Simulation summary

With GGA-PBEsol, we obtain for the (001) surface of Pt2Mo-type VNi2 (space group Immm) (11.4 Å film) (remark: doubtful: it includes the strain energy of another functional's geometry) an E_surf of 3.0 J/m².
Calculations on R-diniobium pentoxide(100) surface (space group C2/m, #12) (film 12.9 angstroms in thickness) with GGA-PBEsol yield an E_vac − E_VBM of 5.8 eV. Measurements on Nb2O5 (phase not stated) find an ionisation energy of 7.79 eV.
With GGA-PBEsol, we obtain for In2ScGaZn2O8 (space group Pm) an electron effective mass of 0.24 mₑ.
With PBE+D3(BJ), we obtain for antimony replacing sulfur (Sb_{S}) (site 3 of 5) in trigonal Sn3S5Se (space group P3m1, #156) (5% Sb substitution) a calculated gap between the highest occupied and lowest unoccupied levels of 0.000 eV.
With MACE-MPA-0 (machine-learned potential), we obtain for a neutral vacant selenium site (Va_{Se}) in zinc-blende beryllium selenide (32-atom cell, Be-rich growth conditions) a ΔEf of 2.4 eV.
With GGA-PBE, we obtain for rhombohedral ordered Hf0.5Ti0.5H2(11-20) surface (space group R-3m, #166) (film 8.2 angstroms in thickness) a slab thickness between the outermost nuclei of 6.785 Å and a minimum nearest-neighbour distance of 1.819 Å.
Calculations on nitrogen replacing oxygen (N_{O}) in alpha-cristobalite germanium(IV) oxide (space group P4_12_12, #92) (substitution level 1/16) with r2SCAN meta-GGA (remark: doubtful: it includes the strain energy of another functional's geometry) yield a substitution energy E_sub of 4.6 eV.
With PBE+D3(BJ), we obtain for a 2D sheet of trigonal MoSeTe (space group P-3m1, #164) (2L) a cleaving energy of 0.6 J/m².
With r2SCAN+D3(BJ), we obtain for sulfur replacing selenium (S_{Se}) (next to 3 W) in hexagonal ordered Mo0.5W0.5Se2 (space group P-6m2, #187) (substitution level 1/16) a substitution energy E_sub of -0.6 eV.
Calculations on magnesium replacing gallium (Mg_{Ga}) (site 1 of 3) in rhombohedral ordered In0.5Ga1.5O3 (space group R3, #146) (substitution level 1/12) with GGA-PBEsol yield a unit-cell parameter a of 5.140 Å, a cell length c of 13.76 Å, a ⟨dNN⟩ (dopant site, 6-fold coordination) of 2.094 Å and a volume change per atom of 0.647 %.
With vdW-DF2, we obtain for trigonal TiHf2CN2 (space group P3m1, #156) a density of states within about 0.4 eV of the Fermi energy of 0.299 states/eV per atom.
Calculations on orthorhombic LiC(010) surface (space group Immm, #71) (film 12.0 angstroms in thickness) with GGA-PBEsol yield an E_surf of 0.9 J/m².
With SCAN, we obtain for zinc replacing silicon (Zn_{Si}) in tetragonal WGeSi (space group P4/mmm, #123) (25% Zn substitution) a density of states within about 0.4 eV of the Fermi energy of 0.305 states/eV per atom.
Calculations on a 2D sheet of boron nitride with GGA-PBEsol yield a CBM depth below vacuum of 1.4 eV.
Calculations on a (001) slab of nisbite (nickel diantimonide) (film 7.8 angstroms in thickness) with GGA-PBE yield a calculated energy band gap of 0.0 eV.
With AM05, we obtain for monoclinic ordered Zr0.5Ti0.5Si (space group Pm, #6) (remark: doubtful: the average over energy may be far from the value at the Fermi level itself, and can even change the other way) a density of states within about 0.4 eV of the Fermi energy of 0.363 states/eV per atom.
With GGA-PBE, we obtain for trigonal ordered Zr0.5Ti0.5O (space group P321, #150) a density of states within about 0.4 eV of the Fermi energy of 0.172 states/eV per atom.
With PBE+D3(BJ), we obtain for MgCdHgS3 (space group P3m1) a calculated widest DOS gap near the Fermi level EF of 0.824 eV and a calculated gap between the highest occupied and lowest unoccupied levels of 0.824 eV.
Calculations on phosphorus replacing selenium (P_{Se}) (next to 3 Hf) in trigonal TiHfS2Se2 (space group P3m1, #156) (substitution level 1/8) with rev-vdW-DF2 (remark: doubtful) yield a net μ_spin per cell of 0.126 μB and a largest single-site spin moment (m_max) of 0.010 μB.
With rigid-ion Morse (force field), we obtain for tetragonal TiZrCaSrO6 (space group I-4, #82) (remark: doubtful: the cell and its end members may not have kept one structure) an energy relative to the composition-weighted average of Sr2ZrTiO6 and Ca2ZrTiO6 in their I4/m forms of 7.681 meV per atom.
Calculations on a 2D sheet of tetragonal barium tin tetrafluoride (2L) with HSE06@PBE yield a CBM depth below vacuum of 1.9 eV.
Calculations on rhombohedral GaFe3O6 (space group R3, #146) with GGA-PBE yield a unit-cell parameter a of 5.048 Å and a cell length c of 13.82 Å.
With r2SCAN+rVV10, we obtain for the (11-20) surface of SnCSi6 (space group R3m) (11.2 Å film) a density of states within about 0.2 eV of the Fermi energy of 0.230 states/eV per atom.
Calculations on the (110) surface of Ti2Ag (space group I4/mmm) (12.1 Å film) with r2SCAN meta-GGA yield an E_surf of 2.1 J/m².